TaNbSb2 (P21/m) | r2SCAN+rVV10 | formation energy per atom -0.23 eV atom⁻¹
Nb7Ge (P4/mmm), no spin | r2SCAN | formation energy per atom -0.16 eV atom⁻¹
LaRhB (P4/nmm) | r2SCAN | formation energy per atom -0.59 eV atom⁻¹
selenium monoxide (C2) | r2SCAN+rVV10 | formation energy per atom -0.54 eV atom⁻¹
NaBeSb (P213) | r2SCAN | formation energy per atom -0.14 eV atom⁻¹
Ba2GeSiP4 (Cmc21) | r2SCAN | formation energy per atom -0.73 eV atom⁻¹
Nb2V5Cu3 (P21/m) | r2SCAN | formation energy per atom 0.00 eV atom⁻¹
CdGaAsO (P-3) | r2SCAN+rVV10 | formation energy per atom -0.94 eV atom⁻¹
BiSnCl5 (P-1) | r2SCAN+rVV10 | formation energy per atom -1.23 eV atom⁻¹
ZrB (Pnma) | r2SCAN | formation energy per atom -0.74 eV atom⁻¹
La2Pt5Bi (P-3m1) | r2SCAN | formation energy per atom -0.86 eV atom⁻¹
Sr2NbVO6 (I41/amd) | r2SCAN | formation energy per atom -3.13 eV atom⁻¹
Ba5NiO2 (I4/mmm) | r2SCAN | formation energy per atom -1.27 eV atom⁻¹
Ti3MoN5 (Amm2) | r2SCAN | formation energy per atom -1.42 eV atom⁻¹
Pb3TiO4 (P4/ncc) | r2SCAN+U+rVV10 | formation energy per atom -1.72 eV atom⁻¹
CaTaWC (Amm2) | r2SCAN | formation energy per atom -0.20 eV atom⁻¹
Y6CrGe (Amm2) | r2SCAN | formation energy per atom -0.24 eV atom⁻¹
Au2RuSe3 (Pm) | r2SCAN+rVV10 | formation energy per atom -0.22 eV atom⁻¹
Rb3SbTe4 (Pnma) | r2SCAN+rVV10 | formation energy per atom -0.81 eV atom⁻¹
W4Fe2Ge (I4/mmm) | r2SCAN | formation energy per atom 0.02 eV atom⁻¹
Sr4TaP (P-3m1) | r2SCAN | formation energy per atom -0.46 eV atom⁻¹
Fe2OsAl (P42/mmc) | r2SCAN | formation energy per atom -0.19 eV atom⁻¹
Co15Ni2Pd (P-62m) | r2SCAN | formation energy per atom 0.03 eV atom⁻¹
ScRhB (Pmma) | r2SCAN | formation energy per atom -0.83 eV atom⁻¹
Mg7B (Cmcm) | r2SCAN | formation energy per atom 0.04 eV atom⁻¹
Mo7B2 (Pmmn) | r2SCAN | formation energy per atom -0.22 eV atom⁻¹
Cu11O5 (P-1) | r2SCAN | formation energy per atom -0.37 eV atom⁻¹
Sc2AlN3 (Pmn21), no spin | r2SCAN | formation energy per atom -1.95 eV atom⁻¹
Ta5N3 (P31m) | r2SCAN | formation energy per atom -1.03 eV atom⁻¹
Mn5PdPt4 (P4/m) | r2SCAN | formation energy per atom -0.72 eV atom⁻¹
Cr2ZnGe (F-43m) | r2SCAN | formation energy per atom 0.16 eV atom⁻¹
W2FeSn (P-4m2) | r2SCAN | formation energy per atom 0.08 eV atom⁻¹